We ran rev-vdW-DF2 on TaF adsorbed on Si-terminated TaSi2(10-12) (remark: this method missed its lab check) and found that its formation energy w.r.t. Ta(s) + HF(g) + H2(g) is -1.62 eV.

When a C atom (bonded to 2 F, and to 2 Ir of the surface) of intact adsorbed CF2 on bare Ir(111) (coverage 0.98 per nm²) is calculated with PBEsol ΔSCF on r2SCAN+rVV10 geometries (remark: its lab check passed, but had no case like this), the C 1s binding energy (referenced to the Fermi level, calibrated to one measured line) is 287.29 eV.